Compound & Functional & Energy of the ²E state [eV] & E$_{abs}$(⁴A_2 → ⁴T_2) [eV] & Emission photon energy [eV] \\
\hline
Rb2NaAlF6:Cr³⁺ at 3.2 GPa & VASP and PySCF (embedded CASSCF) & 2.442 & 1.881 & 1.589 \\